DFT results

compound  symmetry  system  theory  result
MnP-type cobalt arsenide (001) surface  -  11.7 Å thick film  DFT (PBE)  DOS near E_F (about ±0.2 eV) 0.488 states/eV per atom; largest single-site spin moment (m_max) 0.001 μ_B
Sn6MgZnO8  P1, no. 1  -  DFT (PBEsol)  calculated density 5.648 g/cc; ⟨d_NN⟩ 2.091 Å; cell parameter a 5.942 Å; cell length b 5.990 Å; cell parameter along the c axis 7.902 Å; mean interatomic distance between zinc and its 4 nearest neighbouring atoms 2.002 Å